LDA gives Zn substituting for Nb (site 1 of 3) in 4H-NbSe2 [P-6m2] (25% Zn) a near-Fermi-level density of states (DOS, window half-width ≈ 0.4 eV) of 0.628 states/eV per atom.